Computed values

amorphous form of Ga<sub>2</sub>O<sub>3</sub>, Ga atom (bonded to 4 O; 3.39 Å from the defect) (the higher in shift of 2 such) at interstitial H (charge -1; as a hydroxyl; nearest metals Ga at 2.4 Å, Ga at 2.6 Å, Ga at 3.0 Å, Ga at 3.4 Å and Ga at 3.4 Å); r2SCAN meta-GGA (remark: not checked against measurements; a learned potential made the glass; metals trap two of the electrons; includes a lasting rearrangement of the glass; without the cell's charged background, about 0.2 eV higher per unit of positive charge; with the core hole its sign may differ); initial-state Ga 1s binding-energy shift (relative to its element's mean in the defect-free film): -0.08 eV; initial-state Ga 1s binding-energy shift (relative to the same atom without the defect): 0.02 eV
amorphous Ga-Zn oxide (Ga:Zn = 2:1), Ga atom (bonded to 4 O; 2.63 Å from the defect) at interstitial H (charge +1; as a hydroxyl; nearest metals Ga at 2.2 Å, Ga at 2.4 Å, Ga at 2.6 Å, Ga at 3.1 Å and Zn at 3.3 Å); r2SCAN meta-GGA (remark: not checked against measurements; a learned potential made the glass; without the cell's charged background, about 0.2 eV higher per unit of positive charge; with the core hole its sign may differ); initial-state Ga 1s binding-energy shift (relative to its element's mean in the defect-free film): -0.30 eV; initial-state Ga 1s binding-energy shift (relative to the same atom without the defect): 0.08 eV
amorphous Ga-Zn mixed oxide with a molar Ga-to-Zn ratio of 5:1, Ga atom (bonded to 4 O; 2.52 Å from the defect) at interstitial H (charge -1; as a hydroxyl; nearest metals Ga at 2.4 Å, Ga at 2.5 Å, Ga at 2.5 Å, Ga at 2.7 Å and Ga at 2.9 Å); r2SCAN meta-GGA (remark: not checked against measurements; a learned potential made the glass; metals trap two of the electrons; includes a lasting rearrangement of the glass; without the cell's charged background, about 0.2 eV higher per unit of positive charge; with the core hole its sign may differ); initial-state Ga 1s binding-energy shift (relative to its element's mean in the defect-free film): 0.25 eV; initial-state Ga 1s binding-energy shift (relative to the same atom without the defect): 0.04 eV
amorphous In-Ga mixed oxide with a molar In-to-Ga ratio of 1:2, Ga atom (bonded to 5 O; 3.47 Å from the defect) at interstitial H (charge -1; as H on metal; nearest metals In at 1.8 Å, In at 1.9 Å, Ga at 2.6 Å, Ga at 3.0 Å and Ga at 3.1 Å); r2SCAN meta-GGA (remark: not checked against measurements; a learned potential made the glass; usually not the lowest form at this charge; includes a lasting rearrangement of the glass; without the cell's charged background, about 0.2 eV higher per unit of positive charge; with the core hole its sign may differ); initial-state Ga 1s binding-energy shift (relative to its element's mean in the defect-free film): -0.11 eV; initial-state Ga 1s binding-energy shift (relative to the same atom without the defect): -0.06 eV
amorphous In-Ga oxide (In:Ga = 1:5), Ga atom (bonded to 4 O; 3.30 Å from the defect) at interstitial H (charge +1; as a hydroxyl; nearest metals Ga at 2.4 Å, Ga at 2.6 Å, Ga at 2.9 Å, Ga at 2.9 Å and In at 3.1 Å); r2SCAN meta-GGA (remark: not checked against measurements; a learned potential made the glass; includes a lasting rearrangement of the glass; without the cell's charged background, about 0.2 eV higher per unit of positive charge; with the core hole its sign may differ); initial-state Ga 1s binding-energy shift (relative to its element's mean in the defect-free film): 0.12 eV; initial-state Ga 1s binding-energy shift (relative to the same atom without the defect): -0.01 eV
amorphous Ga-Zn mixed oxide with a molar Ga-to-Zn ratio of 1:1, Ga atom (bonded to 4 O; 3.56 Å from the defect) at an O vacancy (charge 0; the missing O was bonded to 2 Ga and 1 Zn; nearest metals Ga at 1.4 Å, Zn at 1.9 Å, Ga at 2.0 Å, Ga at 3.3 Å and Ga at 3.4 Å); r2SCAN meta-GGA (remark: not checked against measurements; a learned potential made the glass; with the core hole its sign may differ); initial-state Ga 1s binding-energy shift (relative to its element's mean in the defect-free film): -0.18 eV; initial-state Ga 1s binding-energy shift (relative to the same atom without the defect): -0.13 eV
amorphous Ga-Zn mixed oxide with a molar Ga-to-Zn ratio of 1:2, Ga atom (bonded to 4 O; 2.66 Å from the defect) at interstitial H (charge -1; as a hydroxyl; nearest metals Ga at 2.3 Å, Zn at 2.4 Å, Ga at 2.6 Å, Ga at 2.7 Å and Zn at 2.8 Å); r2SCAN meta-GGA (remark: not checked against measurements; a learned potential made the glass; it may ionize in a larger cell; metals trap two of the electrons, and in HSE06 such forms are almost never as stable as charge +1; without the cell's charged background, about 0.2 eV higher per unit of positive charge; with the core hole its sign may differ); initial-state Ga 1s binding-energy shift (relative to its element's mean in the defect-free film): 0.23 eV; initial-state Ga 1s binding-energy shift (relative to the same atom without the defect): 0.19 eV
a-In–Ga–Zn–O with cation ratio In:Ga:Zn = 1:4:1, Ga atom (bonded to 5 O; 3.32 Å from the defect) at an O vacancy (charge +2; the missing O was bonded to 1 In, 2 Ga and 1 Zn; nearest metals In at 2.4 Å, Ga at 2.5 Å, Zn at 2.7 Å, Ga at 2.8 Å and Zn at 3.2 Å); r2SCAN meta-GGA (remark: not checked against measurements; a learned potential made the glass; includes a lasting rearrangement of the glass; without the cell's charged background, about 0.2 eV higher per unit of positive charge; with the core hole its sign may differ); initial-state Ga 1s binding-energy shift (relative to its element's mean in the defect-free film): -0.33 eV; initial-state Ga 1s binding-energy shift (relative to the same atom without the defect): -0.26 eV
amorphous InGaZnO4 (cooled at 3 K/ps), Ga atom (bonded to 4 O; 3.81 Å from the defect) at an O vacancy (charge +2; the missing O was bonded to 1 In and 1 Ga; nearest metals In at 2.3 Å, Zn at 2.9 Å, Ga at 3.1 Å, In at 3.2 Å and In at 3.3 Å); r2SCAN meta-GGA (remark: not checked against measurements; a learned potential made the glass; includes a lasting rearrangement of the glass; without the cell's charged background, about 0.2 eV higher per unit of positive charge; with the core hole its sign may differ); initial-state Ga 1s binding-energy shift (relative to its element's mean in the defect-free film): 0.15 eV; initial-state Ga 1s binding-energy shift (relative to the same atom without the defect): 0.21 eV
a-In–Ga–Zn–O with cation ratio In:Ga:Zn = 1:3:6, Ga atom (with a share of the trapped electrons; neighbours O at 1.85, 1.88 and 1.90 Å; nearest metal Zn at 2.38 Å; 2.46 Å from the defect) at an O vacancy holding one H (charge -1; as H on metal; the missing O was bonded to 2 Ga and 1 Zn; nearest metals Ga at 1.7 Å, Zn at 1.9 Å, Ga at 2.5 Å, Zn at 3.2 Å and Ga at 3.3 Å); r2SCAN meta-GGA (remark: not checked against measurements; a learned potential made the glass; it may ionize in a larger cell; metals trap two of the electrons, and in HSE06 such forms are almost never as stable as charge +1; without the cell's charged background, about 0.2 eV higher per unit of positive charge; with the core hole its sign may differ); initial-state Ga 1s binding-energy shift (relative to its element's mean in the defect-free film): -0.53 eV; initial-state Ga 1s binding-energy shift (relative to the same atom without the defect): -0.06 eV
a-In–Ga–Zn–O with cation ratio In:Ga:Zn = 1:2:1, Ga atom (with a share of the trapped electrons; neighbours O at 1.87, 1.90 and 1.98 Å; nearest metal In at 2.66 Å; 1.6 Å from the defect) at an O vacancy (charge 0; the missing O was bonded to 1 In and 2 Ga; nearest metals Ga at 1.6 Å, In at 1.9 Å, Ga at 2.4 Å, Zn at 2.8 Å and In at 3.6 Å); r2SCAN meta-GGA (remark: not checked against measurements; a learned potential made the glass; with the core hole its sign may differ); initial-state Ga 1s binding-energy shift (relative to its element's mean in the defect-free film): 0.18 eV; initial-state Ga 1s binding-energy shift (relative to the same atom without the defect): -0.04 eV